A Ga atom (bonded to 4 O; 2.68 Å from the defect) at interstitial H (charge +1; as a hydroxyl; nearest metals Ga at 2.4 Å, Ga at 2.4 Å, Ga at 2.7 Å, Ga at 2.7 Å and Ga at 2.7 Å) in Ga<sub>2</sub>O<sub>3</sub> in the amorphous phase was studied in DFT (r2SCAN) (remark: not checked against measurements; a learned potential made the glass; without the cell's charged background, about 0.2 eV higher per unit of positive charge; with the core hole its sign may differ), where its initial-state Ga 1s core-level binding energy shift relative to the Ga average in the defect-free film equals 0.04 eV and its Ga 1s binding energy shift without final-state effects, relative to the same atom in the absence of the defect equals 0.10 eV. Within DFT (r2SCAN), a Ga atom (bonded to 4 O; 3.30 Å from the defect) at an O vacancy holding one H (charge +1; as H on metal; the missing O was bonded to 1 Ga and 2 Zn; nearest metals Ga at 1.7 Å, Zn at 2.2 Å, Zn at 2.3 Å, Ga at 3.2 Å and Ga at 3.4 Å) in InGaZnO<sub>4</sub> in the amorphous phase (remark: not checked against measurements; a learned potential made the glass; without the cell's charged background, about 0.2 eV higher per unit of positive charge; with the core hole its sign may differ) is found to have an initial-state Ga 1s core-level binding energy shift relative to the Ga average in the defect-free film of -0.03 eV and a Ga 1s binding energy shift without final-state effects, relative to the same atom in the absence of the defect of 0.17 eV. Within DFT (r2SCAN), a Ga atom (bonded to 4 O; 3.91 Å from the defect) at an O vacancy (charge +2; the missing O was bonded to 1 In, 1 Ga and 1 Zn; nearest metals Zn at 2.1 Å, Ga at 2.7 Å, In at 2.9 Å, Zn at 3.4 Å and Ga at 3.5 Å) in a-In–Ga–Zn–O with cation ratio In:Ga:Zn = 1:2:1 (remark: not checked against measurements; a learned potential made the glass; includes a lasting rearrangement of the glass; without the cell's charged background, about 0.2 eV higher per unit of positive charge; with the core hole its sign may differ) is found to have an initial-state Ga 1s core-level binding energy shift relative to the Ga average in the defect-free film of 0.07 eV and a Ga 1s binding energy shift without final-state effects, relative to the same atom in the absence of the defect of 0.18 eV. A Ga atom (bonded to 5 O; to 4 O without the defect; 3.29 Å from the defect) at an O vacancy (charge +2; the missing O was bonded to 1 In, 1 Ga and 1 Zn; nearest metals In at 2.4 Å, Zn at 2.4 Å, Ga at 3.2 Å, Ga at 3.3 Å and In at 3.4 Å) in a-In–Ga–Zn–O with cation ratio In:Ga:Zn = 1:3:2 was studied in DFT (r2SCAN) (remark: not checked against measurements; a learned potential made the glass; includes a lasting rearrangement of the glass; without the cell's charged background, about 0.2 eV higher per unit of positive charge; with the core hole its sign may differ), where its initial-state Ga 1s core-level binding energy shift relative to the Ga average in the defect-free film equals 0.11 eV and its Ga 1s binding energy shift without final-state effects, relative to the same atom in the absence of the defect equals 0.03 eV.